## rhombohedral Y3Mn2Sb3O14 in No. 166
r2SCAN+U results
volume: 12.4 Å³/atom

## Sr2TmReO6 in Fm-3m
DFT-r2SCAN results
interband ε2 (3 eV): 0.01
interband ε2 (5 eV): 4.9

## orthorhombic BaZnF4 in No. 62
DFT-r2SCAN results
electron density of states mass: 0.53 m_e
effective density of conduction states at 300 K: 9.7e+18 per cm³
distance to the next conduction band: 0.47 eV
hole mass: 5.6 m_e
hole density of states mass: 8.2 m_e
effective density of valence states at 300 K: 5.9e+20 per cm³

## monoclinic Ac2MgMnS6 in No. 14
DFT-r2SCAN results
sizes of spin moments (with spin-orbit coupling, Mn): 3.08 μB
net spin moment (with spin-orbit coupling): 3.00 μB per formula unit